DFT results

crystal, space group, case, method, result
CaGe2O5, P-1, -, r²SCAN, highest polar longitudinal frequency 854 cm-1
LaSF, P63/mmc, at 300 K, r²SCAN, median free path (heat carriers) 11 nm; median speed (heat carriers) 2.6 km/s; median lifetime (heat carriers) 4.4 ps
LaIr2Si2, P4/nmm, -, r²SCAN, plasma energy 4.0 eV; root mean square Fermi speed 0.45 ×10⁶ m/s; coupling weighted logarithmic mean phonon energy 13 meV; coupling weighted root mean square phonon energy 20 meV; lambda times mean square phonon energy 250 meV²; phonon energy below which half of lambda lies 12 meV
RbSnIO6, P6322, at 300 K, r²SCAN, median speed (heat carriers along the worst direction) 1.3 km/s; median lifetime (heat carriers along the worst direction) 13 ps